Simulation summary

According to DFT-PBEsol, Ta7Pt6 (space group R-3m, No. 166) (-1.5% uniaxial strain along [11-20]) has a near-Fermi-level density of states (DOS, window half-width ≈ 0.4 eV) of 0.691 states/eV per atom, an E_strained − E_unstrained of 5.173 meV per atom and a uniaxial tensile stress (negative in compression) of -6.776 GPa.
At the MACE-MPA-0 (machine-learned potential) level, Pb2SnHf3O9 (space group Cmmm) shows a volume per atom of 14.3 Å3/atom.
According to r2SCAN+rVV10, MgHgS2 (space group P2_1/m, No. 11) has a theoretical minimum direct energy gap of 1.598 eV.
At the DFT-PBEsol level, GaAl2P3 (space group P3m1, No. 156) shows a directionally averaged hole effective mass (harmonic mean) of 0.285 mₑ.